Simulation summary

According to r²SCAN+rVV10 on rev-vdW-DF2 geometries, an ordered monolayer of C6H6O (R-OH → RO* + H*, R = phenyl, H* on a surface anion) on ZrO2(-111) (monoclinic, clean surface) (remark: this kind of calculation missed its lab check) has a most favorable packing density by energy per molecule (2.25 or 4.51) of 2.25 molecules/nm².